Calculated properties

orthorhombic InNbO4 in Cmmm, #65, biaxially strained by -1% in the (001) plane by CHGNet 0.3.0 (machine-learned potential) → energy relative to the unstrained structure 1.905 meV/atom, mean in-plane normal stress in the tension-positive convention -2.426 GPa
tetragonal ordered In0.5Al0.5P in P-4m2, #115, biaxially strained by -0.5% in the (001) plane by GFN1-xTB (tight binding) → energy relative to the unstrained structure 0.326 meV/atom, mean in-plane normal stress in the tension-positive convention -0.441 GPa
Ba2ZnOsO6 in Fm-3m, at 3 GPa by PBEsol → magnetic moment per atom 0.20 μ_B/atom
cubic Co in Fm-3m, #225 by LDA (VWN) → magnetic moment per atom 1.55 μ_B/atom [experimental value: saturation moment per atom 1.7 μB (fcc, approximate value)]
tetragonal SrZnHf2O6 in P4/mmm, #123 by LDA → mean atomic volume 13.0 Å3/atom
orthorhombic TaRuAgCo in Pmmm, #47 by LDA → mean atomic volume 13.8 Å3/atom
trigonal GaAl2BN4 in P3m1, #156 by PET-OMAD-S (machine-learned potential) → mean atomic volume 9.6 Å3/atom
triclinic HfW3Se8 in P1, #1 by PBE (remark: doubtful: it includes the strain energy of another functional's geometry) → formation energy -0.24 eV per atom
orthorhombic Ti2CdPb in Pmmm, #47, biaxially strained by -0.75% in the (001) plane by WC → N(E) within ~0.2 eV of EF 0.829 states/eV per atom, Fermi-surface average of vF 3.095 10⁵ m/s, energy relative to the unstrained structure 1.347 meV/atom, mean in-plane normal stress in the tension-positive convention -1.585 GPa
rhombohedral Bi2FeAlO6 in R3, #146 by PBE+U (remark: not the ground state) → highest spin magnetic moment among all atomic sites 4.130 μB
tetragonal NiRuAl2 in P4/mmm, #123 by LDA → mean atomic volume 12.2 Å3/atom
orthorhombic MgZnH3F in Amm2, #38 by r2SCAN → mean atomic volume 9.8 Å3/atom